First-principles data

Within r²SCAN+rVV10 with HSE06 band edges, hexagonal MoTe2(0001) deposited on MgSiAs2(100) is found to have a VBO (MoTe2 − MgSiAs2) of 0.07 eV and a CBO (MoTe2 − MgSiAs2) of -0.48 eV.

Within r2SCAN, Sc5Si3 on BAs(001) is found to have an energy per unit interface area of 0.08 J/m2.

InSe(0001) (P63/mmc) with a HoMg(111) overlayer was studied in r²SCAN+rVV10, where its minimum interfacial distance equals 2.54 Å and its interface dipole potential equals -2.54 eV.

B in place of Si at the interface of TiC(111) on 4H-SiC(000-1) (0.76×10¹⁴ per cm²) was studied in r2SCAN (remark: an idealized interface; this method failed its lab check on Si and Ge), where its ΔSBH for electrons (doped − undoped) equals 0.17 eV.

Al(001)/Ge(001) interface with S on the Ge site (sheet concentration of 1.55×10¹⁴ atoms/cm²) was studied in r2SCAN (remark: another sort of site lies lower; an idealized interface; this method failed its lab check), where its energy change on moving the impurity from the main interface site to a substitutional site in the germanium interior equals 1.60 eV, its energy change on moving the solute from the main interface site to a substitutional site in the 6th Ge atomic layer equals 1.47 eV, its energy for Ge-site substitution in the third atomic layer of Ge with respect to the main interfacial site equals 0.89 eV, its energy at the substitutional site in the second Ge atomic layer relative to the main interface site equals 0.00 eV, its ΔE vs. main interface site (Ge site, atomic layer 1 of Ge) equals 0.07 eV and its ΔE vs. main interface site (Al site, atomic layer 1 of Al) equals -0.35 eV.

Within r²SCAN+rVV10 with HSE06 band edges, Pm-3m PbTiO3(110) on Pn-3m SiC2N4(110) is found to have a VBO (PbTiO3 − SiC2N4) of 0.32 eV and a CBO (PbTiO3 − SiC2N4) of -2.54 eV.

a film of ZrCr2 on 3C-SiC(100) was studied in r2SCAN, where its energy per unit interface area equals 1.78 J/m2.

Within a dielectric-dependent hybrid + spin-orbit coupling, the KTaO3/YLu0.25In0.75O3 heterojunction on a (001) YLu0.25In0.75O3 substrate is found to have a calculated bandgap of KTaO3 of 3.702 eV and a calculated bandgap of YLu0.25In0.75O3 of 5.157 eV.

a film of Y5Sn3 on GaN(000-1) was studied in r²SCAN with HSE06 band edges (remark: this method failed its lab check), where its barrier height ΦBn equals 0.92 eV and its barrier height ΦBp equals 2.23 eV.

Cu_i at the AlAs/GaAs(001) heterointerface (sheet concentration of 1.56×10¹⁴ atoms/cm²) was studied in HSE06, where its energy of segregation to the interface from within GaAs equals -0.15 eV, its energy of segregation to the interface from within AlAs equals 0.01 eV and its ΔE for solute transfer (bulk GaAs → bulk AlAs) equals -0.16 eV.

Within r²SCAN+rVV10, LaCuOS(102) with a Si(100) overlayer is found to have an ideal work of separation (W_sep) of 1.72 J/m2, a minimum interfacial distance of 1.74 Å and an interface dipole potential of 2.13 eV.

AlInN2(010) [wurtzite (10-10)] deposited on Cu2HgSiSe4(110) was studied in r²SCAN+rVV10 with HSE06 band edges, where its VBO (AlInN2 − Cu2HgSiSe4) equals -0.57 eV and its CBO (AlInN2 − Cu2HgSiSe4) equals 0.90 eV.

Al(001) on TiSi-ended Ti5Si3(10−11) (Mn5Si3 structure) was studied in r²SCAN+rVV10 (remark: this method failed its lab check), where its separation work equals 2.70 J/m2, its work of adhesion (capped at twice the metal surface energy) equals 2.39 J/m2 and its wetting angle equals 0 deg.

Within r²SCAN+rVV10 with HSE06 band edges, KHoS2(10-14) deposited on SrTiO3(110) (remark: 4f levels left out) is found to have a VBO (KHoS2 − SrTiO3) of 1.98 eV and a CBO (KHoS2 − SrTiO3) of 1.82 eV.

HfRu(110) deposited on WSe2(0001) was studied in r²SCAN+rVV10 with HSE06 band edges (remark: this method failed a lab check: a barrier's change between two metals on one substrate), where its barrier height ΦBn equals 0.55 eV and its barrier height ΦBp equals 0.86 eV.

Within r2SCAN, NiSi2 on Si(110), with segregated Ga is found to have an energy per unit interface area of 0.78 J/m2.